Q: What does DFT (r2SCAN) give for Cu₂PtTi (P2₁/m)?
A: The density ρ is 11.28 g/cm3, the energy of cohesion is 5.03 eV/atom and the DOS at the Fermi level is 0.454 per eV per atom.

Q: What does DFT (r2SCAN) give for GaScN₂ (Pna2₁) (non-spin-polarized)?
A: The density ρ is 4.64 g/cm3 and the energy of cohesion is 5.34 eV/atom.

Q: What does r2SCAN+rVV10 give for Ir₂BiO₇ (P2₁/c)?
A: The density ρ is 10.07 g/cm3, the signed distance to the hull of all other phases (positive above) is 71 meV per atom, the energy of cohesion is 4.66 eV/atom and the DOS at the Fermi level is 0.40 per eV per atom.

Task: estimate the DFT (r2SCAN) result for PtZn₃O₅ (Pca2₁).
Answer: density ρ 7.62 g/cm3, signed distance to the hull of all other phases (positive above) 126 meV per atom and energy of cohesion 3.90 eV/atom

Task: estimate the DFT (r2SCAN) result for AlMnSi (Pnma).
Answer: density ρ 5.15 g/cm3, signed distance to the hull of all other phases (positive above) 61 meV per atom and energy of cohesion 4.09 eV/atom

Task: estimate the DFT (r2SCAN) result for Au₂Cu₃Ti (Pmm2).
Answer: density ρ 11.97 g/cm3, signed distance to the hull of all other phases (positive above) 104 meV per atom, energy of cohesion 4.01 eV/atom and DOS at the Fermi level 0.47 per eV per atom

Task: estimate the DFT (r2SCAN) result for Ca₂SrBaSi₂ (Pmc2₁).
Answer: density ρ 3.15 g/cm3 and energy of cohesion 3.42 eV/atom

Task: estimate the DFT (r2SCAN) result for La6FeRu (P21/m).
Answer: density ρ 6.67 g/cm3, signed distance to the hull of all other phases (positive above) 103 meV per atom, energy of cohesion 4.37 eV/atom and DOS at the Fermi level 0.86 per eV per atom

Task: estimate the r2SCAN+U result for Y₂O₃ (R3̄) (non-spin-polarized).
Answer: density ρ 5.00 g/cm3
In experiments on Y2O3 (cubic, Ia-3), the density is 5.03 g/cm³ (theoretical density).

Q: What does r2SCAN+rVV10 give for Sc2(SeO3)3 (P63/m)?
A: The density ρ is 3.68 g/cm3, the signed distance to the hull of all other phases (positive above) is -16 meV per atom and the energy of cohesion is 4.99 eV/atom.

Q: What does DFT (r2SCAN) give for InScSr₃Sb₄ (P2/m)?
A: The density ρ is 4.81 g/cm3, the signed distance to the hull of all other phases (positive above) is 56 meV per atom and the energy of cohesion is 3.47 eV/atom.

Q: What does DFT (r2SCAN) give for Ru5PdGa6 (Immm)?
A: The density ρ is 10.50 g/cm3, the signed distance to the hull of all other phases (positive above) is 1 meV per atom, the energy of cohesion is 4.80 eV/atom and the DOS at the Fermi level is 0.45 per eV per atom.

Q: What does DFT (r2SCAN) give for ZnAg₂Tc (P4/nmm) (non-spin-polarized)?
A: The density ρ is 10.00 g/cm3, the energy of cohesion is 3.40 eV/atom and the DOS at the Fermi level is 0.323 per eV per atom.

Q: What does DFT (r2SCAN) give for Fe₂La₃Si₄ (Amm2)?
A: The density ρ is 5.67 g/cm3, the energy of cohesion is 5.00 eV/atom and the DOS at the Fermi level is 0.644 per eV per atom.

Task: estimate the r2SCAN+rVV10 result for R-Nb₂O₅ (C2/m) (non-spin-polarized).
Answer: density ρ 4.53 g/cm3 and energy of cohesion 6.87 eV/atom
When Nb2O5 (phase not stated) is measured, the density is 4.55 g/cm³ and the cohesive energy is 6.85 eV per atom (atomization enthalpy at 298 K, from measured heats, thermochemical cycle).

Task: estimate the r2SCAN+U result for MnScThO5 (Pc).
Answer: density ρ 6.94 g/cm3 and signed distance to the hull of all other phases (positive above) 78 meV per atom